formula  symmetry  system  theory  remark  result
In3RhIrTi3  P-6  -  TM  -  N(E) within ~0.4 eV of EF 0.581 states/eV per atom
Pt5Se7STe2  P-1  dopants far apart  rVV10  -  N(E) within ~0.4 eV of EF 0.330 states/eV per atom; pair interaction energy (negative = attractive) -0.003 eV
LaBaSb  I4/mmm  neutral nitrogen interstitial (N(i)), 30 atoms per supercell  r2SCAN  -  N(E) within ~0.4 eV of EF 0.991 states/eV per atom
Bi3Ti4Sb  R3  -  MS-PBEl  -  N(E) within ~0.4 eV of EF 0.639 states/eV per atom
TiZrHf2N4  P3m1  sulfur at the nitrogen position (S(N)) (next to 6 Hf), 1/16 substitution  HSE06  -  N(E) within ~0.4 eV of EF 0.231 states/eV per atom
AlZn2Y4Mg  R-3m  -  r2SCAN  -  N(E) within ~0.4 eV of EF 0.761 states/eV per atom
Ga5PdLa  P4/mmm  cerium at the lanthanum position (Ce(La)), 1/4 substitution  PBEsol  -  N(E) within ~0.4 eV of EF 0.528 states/eV per atom
RhV7  Im-3m  -  WC  -  N(E) within ~0.4 eV of EF 1.261 states/eV per atom
Co8Nb3Ti  P3m1  tin at the niobium position (Sn(Nb)) (next to 12 Co and 4 Nb), 1/9 substitution  r2SCAN+rVV10  doubtful  N(E) within ~0.4 eV of EF 1.178 states/eV per atom; spin polarization near the Fermi level -23.73 %; cell spin magnetic moment 34.99 Bohr magnetons; maximum spin magnetic moment on a single atom 1.770 Bohr magnetons
Ga2NiO4  I41/amd  lead at the gallium position (Pb(Ga)), 1/8 substitution  r2SCAN  doubtful: the cells may be in different spin or electronic states, so their differences needn't come from the stated change  N(E) within ~0.4 eV of EF 0.177 states/eV per atom; spin polarization near the Fermi level -80.37 %; maximum spin magnetic moment on a single atom 1.647 Bohr magnetons
Al4Co3Mn  P4/mmm  -  r2SCAN  doubtful  N(E) within ~0.4 eV of EF 0.360 states/eV per atom; spin polarization near the Fermi level -16.29 %; maximum spin magnetic moment on a single atom 2.522 Bohr magnetons
Sn2GeSi  Pm  -  r2SCAN+SOC  -  N(E) within ~0.4 eV of EF 0.060 states/eV per atom
Ca2ZrPd9  P4/mmm  neutral Zr-on-Ca antisite, 24-atom cell  HSE06  -  N(E) within ~0.4 eV of EF 0.284 states/eV per atom
TaHfSSe3  P3m1  neutral sulfur-site vacancy (V(S)), 24 atoms per supercell  mBEEF  -  N(E) within ~0.4 eV of EF 0.286 states/eV per atom
fluorite-type Sn2Pt  -  lead at the platinum position (Pb(Pt)), 1/8 substitution  r2SCAN+SOC  doubtful  N(E) within ~0.4 eV of EF 0.457 states/eV per atom
CuZrGe  Pnma  -  HSE06  -  N(E) within ~0.4 eV of EF 0.332 states/eV per atom
Ga4La3Cl  I4/mcm  -  r2SCAN+rVV10  -  N(E) within ~0.4 eV of EF 0.346 states/eV per atom
Zn3CuSc3Si2  P31m  neutral scandium-on-zinc antisite (Sc(Zn)), 27 atoms per supercell  r2SCAN  -  N(E) within ~0.4 eV of EF 0.373 states/eV per atom
A15 Nb3Ge  -  -  r2SCAN  -  N(E) within ~0.4 eV of EF 1.064 states/eV per atom
Al4Ga3ZnSr2  P-4m2  neutral gallium-on-aluminum antisite (Ga(Al)) (site 1 of 3), 40 atoms per supercell  BEEF-vdW  -  N(E) within ~0.4 eV of EF 0.257 states/eV per atom
NbPtGe  P-6m2  neutral Nb vacancy, 36-atom cell  r2SCAN  -  N(E) within ~0.4 eV of EF 0.537 states/eV per atom
AlAuNb  I4mm  neutral gold-site vacancy (V(Au)), 27 atoms per supercell  TM  -  N(E) within ~0.4 eV of EF 0.486 states/eV per atom
YB  Cmcm  neutral hydrogen interstitial (H(i)), 36 atoms per supercell  r2SCAN  -  N(E) within ~0.4 eV of EF 0.606 states/eV per atom
W4NbTiN6  Pmm2  neutral titanium-site vacancy (V(Ti)), 48 atoms per supercell  r2SCAN+SOC  -  N(E) within ~0.4 eV of EF 0.349 states/eV per atom